ordered Al0.75In0.25Te0.25Se0.375S0.375 [P3m1]
functional: DFT (LDA)
energy of mixing from In8Te2Se3S3 and Al8Te2Se3S3 in the P3m1 structure: 19.62 meV/atom

C14 HfCr2, neutral V_Cr defect (site 1 of 2), 36-atom cell, Hf-rich
functional: DFT (r2SCAN)
formation energy: 3.6 eV